Within DFT (r2SCAN), N at the Σ13 (510) symmetric tilt grain boundary about [001] in bcc W (solute coverage of one atom per 0.77 nm²) (remark: not checked against measurements) is found to have a free surface segregation energy of an interstitial solute relative to bulk W, solute left in place on cleaving (< 0 when bound) of -3.91 eV.